Computed values

According to HSE06, GaAlN2 in Pmc21 (-3% uniaxial strain along [010], other dimensions held) has a calculated minimum direct band gap of 4.546 eV. According to PBEsol, ordered Sn<sub>0.25</sub>Ge<sub>0.25</sub>Si<sub>0.5</sub>O<sub>2</sub> in #6 (+1% (001) biaxial strain) has a longest O–neighbour distance in the first coordination sphere of 2.089 Å and a strain perpendicular to the (001) plane of -1.058 %. At the PET-OMat-S (machine-learned potential) level, Ti2Ag in I4/mmm (+3% uniaxial strain along [110]) shows a minimum optical phonon frequency ω<sub>min</sub> at the Γ point (imaginary modes negative) of 117.2 1/cm. According to PBEsol, Zr<sub>3</sub>Si<sub>3</sub>N<sub>8</sub> in #5 has an orientationally averaged effective hole mass (harmonic average) of 1.399 mₑ.